First-principles data

## Pb2Sn2SeTe2S in Pm
vdW-DF3-opt2 results
remark: doubtful: it includes the strain energy of another functional's geometry
mixing energy relative to Pb2Sn2SeTe3 and Pb2Sn2SeS3 in the R3m structure: 23.77 meV per atom

## Pb4Sn4Se2Te3S3 in Pm
HSE results
remark: doubtful: it includes the strain energy of another functional's geometry
mixing energy relative to Pb2Sn2SeTe3 and Pb2Sn2SeS3 in the R3m structure: 18.64 meV per atom

## Pb4Sn4Se2TeS5 in Pm
LDA results
remark: doubtful: it includes the strain energy of another functional's geometry
mixing energy relative to Pb2Sn2SeTe3 and Pb2Sn2SeS3 in the R3m structure: 13.68 meV per atom